r2SCAN-L run on RuWO5 (Amm2, orthorhombic), V_Ru⁰ center, 28-atom simulation cell finished: D(E) averaged from about 0.4 eV below to about 0.4 eV above EF = 0.252 states/eV per atom
PET-MAD-S 1.6+D3(BJ) (machine-learned potential) run on SnGe2SSe5 (Cm, monoclinic) finished: heat of formation = -0.27 eV/atom